{"formula": "amorphous SiO₂ with a surface OH density of 4.1 nm⁻²", "case": "gain peak (mostly the rock of CH3 bonded to C) in the infrared difference spectrum (after less before, reacting groups only, field normal to the surface, 20 cm-1 line width) of the step O-H* + Hf(NEtMe)4 → O-Hf(NEtMe)3* + HNEtMe, 1.5 nm² supercell", "xc": "r2SCAN+rVV10", "remark": "such values missed their lab check in r2SCAN+rVV10; one small patch, and a learned potential made the glass; the product may have lower forms", "band position (harmonic approximation) [cm⁻¹]": 1231}
{"formula": "β-Si3N4(0001) with 6.0 NH2 and 6.0 NH per nm²", "case": "etch step (*N)2(*NH)SiBr + HF(g) + H2O(g) → (*N)2(*NH)SiF + HBr(g) + H2O(g) (HF replacing Br, with H2O as the proton's relay), 1.50 nm² cell", "xc": "HSE06-D3(BJ)//r2SCAN+rVV10", "remark": "r2SCAN+rVV10 missed its lab check on barriers; a higher saddle may lie on the way; the saddle covers only part of the step", "E_act (adsorbed reactants → TS) [eV]": 1.63, "energy of the transition state with respect to the infinitely separated reactants [eV]": 0.49, "activation energy of the reverse reaction starting from the adsorbed products [eV]": 1.65}
{"formula": "antipolar Pbca-ZrO₂ with 6.25% of the host cations replaced by gadolinium and 1.56% of the oxygen sites left vacant to compensate", "case": "in-plane lattice fixed to the polar phase's (001) plane at -2% biaxial strain, most stable orientation of this phase, one Zr₃₀Gd₂O₆₃ special quasirandom structure", "xc": "PBEsol", "remark": "not checked against measurements", "short lattice constant of the pseudocubic cell [Å]": 4.975, "second-longest pseudocubic lattice parameter [Å]": 5.157, "length of the longest pseudocubic cell edge [Å]": 5.274}
{"formula": "trinickel aluminide", "sg": "Pm3̄m", "case": "Cl trapped at a vacancy of Ni, Cl coordinated by 4 Ni and 4 Al", "xc": "r2SCAN+rVV10 on rescaled r2SCAN geometries", "remark": "not checked against measurements; run without spin, though r2SCAN would give the crystal moments; the small cell strains the interstitial, raising its energy", "interstitial Cl–vacancy binding energy without zero-point correction (positive = attractive) [eV]": 3.67, "vacancy trap binding energy for the chlorine interstitial (attraction positive, r2SCAN ZPVE included) [eV]": 3.69}
{"formula": "reaction 1/3 Ru(s) + RuH2(PF3)4(g) → 2/3 Ru2P(s) + 10/3 PF3(g) + 2 HF(g)", "xc": "optB88-vdW//rev-vdW-DF2", "remark": "this method missed its lab check, putting depositions too far uphill", "reaction energy from total electronic energies [eV]": 2.32, "thermodynamic driving force as ΔG of reaction at 200 °C, each gas at 1 bar [eV]": -0.97, "thermodynamic driving force as ΔG of reaction at 300 °C, each gas at 1 bar [eV]": -1.62, "thermodynamic driving force as ΔG of reaction at 400 °C, each gas at 1 bar [eV]": -2.26}
{"formula": "PF₃ adsorbed on the Al/Rh-terminated RhAl(110) surface", "xc": "rev-vdW-DF2", "remark": "this method missed its lab check on binding energies", "Gibbs free energy change on adsorption (harmonic) at 200 °C and 10 Pa [eV]": -0.47, "Gibbs free energy change on adsorption (harmonic) at 300 °C and 10 Pa [eV]": -0.22, "Gibbs free energy change on adsorption (harmonic) at 400 °C and 10 Pa [eV]": 0.03}
{"formula": "wurtzite Al0.67Sc0.33N with As on 2.08% of the anion sites", "case": "stress-free, one quasi-random Al32Sc16N47As cell", "xc": "r2SCAN+rVV10", "remark": "not checked against measurements", "unit-cell dimension a [Å]": 3.282, "cell length c [Å]": 5.009}
{"formula": "bare W(110)", "case": "ordered monolayer of the phosphonic acid C10H6F17O3P (R-PO(OH)2 → RPO3* + H2, R = 1H,1H,2H,2H-perfluorodecyl), 2.83 molecules per nm², 1 per cell", "xc": "r2SCAN+rVV10 on rev-vdW-DF2 geometries", "remark": "not checked against measurements", "monolayer formation energy per molecule from the uncoated substrate and the vapor (negative values favorable) [eV]": -4.22, "substrate work function before coating [eV]": 5.03}
{"formula": "the reaction Si2H6* → 2 SiH3* on Si-terminated TiSi(210) (axes b < c < a)", "xc": "harmonic transition-state theory on RPBE//rev-vdW-DF2", "remark": "an adsorbate has partly split", "log₁₀ of the forward rate constant kf (s⁻¹) at 200 °C": 7.5, "log₁₀ of the forward rate constant kf (s⁻¹) at 300 °C": 8.5, "log₁₀ of the forward rate constant kf (s⁻¹) at 400 °C": 9.2}
{"formula": "gaseous MoO2MeCl⁺", "case": "doublet, rearranged, cation of: chloro(methyl)dioxomolybdenum", "xc": "ωB97X-D3(BJ)", "closest Mo-O distance [Å]": 1.629, "distance between Mo and C [Å]": 3.132, "distance between Mo and Cl [Å]": 2.187}
{"formula": "ZnInGaO4", "sg": "R3m", "case": "P on In's site, ordered model, charge +2, no free-carrier scattering, 1e20 defects/cm³, 300 K, relaxation-time approximation", "xc": "r2SCAN + T-matrix and Boltzmann transport", "remark": "this method missed its lab check on dopants that give free carriers; the defect's scattering is probably a little low; the real, disordered material conducts heat much less well", "frequency at which the cumulative κL reaches 50% of its total [THz]": 1.4, "phonon mean-free-path threshold below which 50% of heat conduction occurs [nm]": 250}
{"formula": "wurtzite GaN", "sg": "P63mc", "case": "interstitial Ti, net spin 0 μB at charge +4 and 1 μB at charge +3", "xc": "HSE06", "remark": "an unsure charge correction; such values missed their lab check", "E(q = +4, Req of q = +3) − E(q = +4, Req of q = +4) [eV]": 0.67, "HR factor, q = +4, starting at the q = +3 geometry": 16, "effective phonon energy ħΩ in charge state +4, along the +4/+3 configuration coordinate [meV]": 37, "E(q = +3, Req of q = +4) − E(q = +3, Req of q = +3) [eV]": 0.76, "HR factor, q = +3, starting at the q = +4 geometry": 18, "effective phonon energy ħΩ in charge state +3, along the +4/+3 configuration coordinate [meV]": 37}
{"formula": "a free-standing (001) film of 6 cation layers cut from tetragonal (P42/nmc) Hf0.5Zr0.5O2", "case": "indexed on a 3.6 × 3.6 × 5.2 Å cell, Hf and Zr in alternate planes, 2×1 cell, bare", "xc": "HSE06 on r2SCAN+rVV10 geometries", "remark": "this method missed its lab check; it may have no barrier to the lower form; only metastable; the k-mesh can miss a band edge", "average bulk-referenced IP of the two surfaces [eV]": 8.94}
{"formula": "•Si≡(Ge,O,Si) dangling bond near the interface of the HfO₂/SiO₂/Si₀.₇₅Ge₀.₂₅(001) stack with the Si₀.₇₅Ge₀.₂₅ strained to Si", "case": "0.6 Å into the Si0.75Ge0.25 from interface 1, the upper (001) face of Si0.75Ge0.25 against SiO2, total charge 0, reaction: Si• + NH3 → Si-NH2 + H", "xc": "LC-ωPBE", "remark": "one path at one site in one model; the bonds that change differ from those named; the released atom ends up bonded, not free; the products have a lower arrangement; not checked against measurements", "ΔEFS vs. DB⁰ + NH₃(g) [eV]": 0.35}
{"formula": "gas-phase protolysis CoCp(CO)2 + HCOOH → Co(HCOO)(CO)2 + CpH", "xc": "PW6B95-D3(BJ)//ωB97X-D3(BJ)", "remark": "the same calculation in ωB97M-V missed its lab check on activation energies", "activation enthalpy at 298 K relative to the separated reactants on the singlet surface [kJ/mol]": 147.6}
{"formula": "the reaction Ru(dmbd)(CO)3* → Ru(CO)3* + dmbd* on Ru(0001)", "case": "dmbd: 2,3-dimethylbutadiene", "xc": "rev-vdW-DF2", "remark": "this method missed its lab check; the path may rise further; only an estimate, as no saddle converged", "ETS relative to the gas-phase reactant [eV]": -2.50}